[r2SCAN] Sr3GaN3 [P63/m]: elastic shear modulus = 41.2 GPa, Young's modulus (Y) = 103 GPa, Poisson's ratio = 0.25, ρ_calc = 4.64 g/cc, bulk modulus of elasticity = 67.2 GPa, Ranganathan–Ostoja-Starzewski anisotropy index = 0.03 [experimental value: density = 4.616 g/cm³ (hexagonal, 235 K, calculated from X-ray cell)]
[r2SCAN] intermetallic Ca₂MgIn₉ [P4/mmm, No. 123]: elastic shear modulus = 17.1 GPa, Young's modulus (Y) = 45.3 GPa, Poisson's ratio = 0.32, ρ_calc = 6.23 g/cc, bulk modulus of elasticity = 42.5 GPa, Ranganathan–Ostoja-Starzewski anisotropy index = 0.19